formula  space group  system  functional  result  observed
Na4HCl2Br  P2/m  -  DFT-r2SCAN  density 2.317 g/cm³; mean distance to the nearest neighbour 2.743 Å; lattice constant a 6.835 Å; lattice constant b 3.961 Å; lattice constant c 6.837 Å; β of the conventional cell 109.3 °  -
Pt3Pd6TlCd2  C2/m  -  DFT-r2SCAN  density 14.15 g/cm³; mean distance to the nearest neighbour 2.801 Å; lattice constant a 9.628 Å; lattice constant b 5.795 Å; lattice constant c 6.969 Å; β of the conventional cell 93.65 °  -
Na3LuBrCl5  P1  -  DFT-r2SCAN  density 3.121 g/cm³; mean distance to the nearest neighbour 2.657 Å; lattice constant a 7.015 Å; lattice constant b 7.063 Å; lattice constant c 7.316 Å; mean distance from the Na site to its first shell of neighbours 2.905 Å  -
magnesium monoxide (MgO)  Cmc21  -  DFT-r2SCAN  density 2.852 g/cm³; mean distance to the nearest neighbour 1.968 Å; mean distance from Mg to its 4 nearest neighbours 1.972 Å  MgO (Fm-3m): density 3.58 g/cm³ (Irtran 5)
TaWCoRu5  Immm  -  DFT-r2SCAN  density 13.90 g/cm³; mean distance to the nearest neighbour 2.696 Å; lattice constant a 5.397 Å; lattice constant b 5.398 Å; lattice constant c 7.619 Å; mean distance from Ta to its 12 nearest neighbours 2.697 Å  -
chalcopyrite AgAlSe2  I-42d  -  DFT-r2SCAN  density 4.938 g/cm³; mean distance to the nearest neighbour 2.464 Å; lattice constant a 6.002 Å; lattice constant c 10.93 Å; mean distance from the Al site to its 4 nearest neighbours 2.397 Å  density 5.07 g/cm³ (chalcopyrite, X-ray), a = 5.968, c = 10.77 Å (chalcopyrite, 298 K)
PdTl2F6  Fm-3m  -1.5% uniaxial strain along [110]  DFT-r2SCAN  density 6.725 g/cm³; mean distance to the nearest neighbour 2.156 Å; shortest distance from F to its first shell of neighbours 1.918 Å; longest distance from F to its first shell of neighbours 1.919 Å; mean transverse strain 0.547 %  -
BaAlGa2Si  I4mm  -  DFT-r2SCAN  density 4.947 g/cm³; mean distance to the nearest neighbour 2.771 Å; lattice constant a 4.662 Å; lattice constant c 10.25 Å; mean distance from Ga to its 4 nearest neighbours 2.661 Å; mean distance from Al to its 4 nearest neighbours 2.641 Å  -
Ta3Ga4  Immm  -  DFT-r2SCAN  density 12.12 g/cm³; mean distance to the nearest neighbour 2.606 Å; lattice constant a 2.827 Å; lattice constant b 4.514 Å; lattice constant c 17.64 Å; mean distance from Ga to its 2 nearest neighbours 2.566 Å  -
ZrVGe  P4/nmm  -  DFT-r2SCAN  density 7.057 g/cm³; mean distance to the nearest neighbour 2.645 Å; lattice constant a 3.714 Å; lattice constant c 7.329 Å; mean distance from the Ge site to its 9 nearest neighbours 2.696 Å  -
Mg2CdNd  Fm-3m  -  DFT-PBEsol  density 5.400 g/cm³; mean distance to the nearest neighbour 3.124 Å; lattice constant a 7.214 Å; mean distance from Mg to its 8 nearest neighbours 3.124 Å; mean distance from Cd to its 8 nearest neighbours 3.124 Å  -
Ca3Al2Te6  R3  -  DFT-r2SCAN  density 3.691 g/cm³; mean distance to the nearest neighbour 2.741 Å; lattice constant a 8.665 Å; lattice constant c 19.51 Å; mean distance from the Ca site to its 4 nearest neighbours 3.049 Å  -